First-principles data

SnGe3O8 (space group Immm) | vdW-DF-cx | calculated band gap: 1.3 eV